{"compound": "AlGaP2", "space_group": "R3m, rhombohedral", "system": "neutral native gallium interstitial (Ga_i), 28-atom cell", "method": "PBEsol", "largest displacement magnitude among host-lattice atoms [Å]": 0.139}
{"compound": "Al3In2P2As3", "space_group": "R3m, rhombohedral", "method": "PET-OMat-S (machine-learned potential)", "remark": "without LO-TO splitting", "highest optical phonon frequency at Γ [cm^-1]": 431}
{"compound": "TiO2", "space_group": "P6_222, hexagonal", "system": "neutral native oxygen interstitial (O_i), 27-atom cell", "method": "PBE", "calculated maximum gap around the Fermi energy [eV]": 2.573, "calculated HOMO-LUMO energy gap ΔEHL [eV]": 2.573, "experiment": "undoped TiO2 (tetragonal): band gap 3.1 eV"}
{"compound": "Co", "system": "slab model of the (0001) surface, about 14 Å thick", "method": "revPBE", "average DOS within approximately ±0.2 eV of the Fermi level [states/eV per atom]": 0.876, "spin polarisation of the electronic states near the Fermi level [%]": -64.78, "largest atomic spin magnetic moment [μB]": 1.785}
{"compound": "Y2SeTe2", "space_group": "Amm2, orthorhombic", "method": "HSE06@PBE", "calculated bandgap [eV]": 1.3}
{"compound": "Ni2GeSi(010) surface", "space_group": "P2_1/m, monoclinic", "system": "3.4 Å film", "method": "r²SCAN", "remark": "doubtful: it includes the strain energy of another functional's geometry", "E_surf [J/m²]": 1.6}
{"compound": "NiFeMn", "space_group": "P3m1, trigonal", "system": "neutral manganese-on-iron antisite (Mn_Fe), 27-atom cell, from the pure elements", "method": "PBEsol", "energy of formation [eV]": -0.1}
{"compound": "W2S3Se", "space_group": "P3m1, trigonal", "system": "neutral tungsten vacancy (V_W) (next to 6 S), under +1% of biaxial strain in the (0001) plane, 24-atom cell", "method": "HSE06", "largest atomic spin magnetic moment [μB]": 0.000}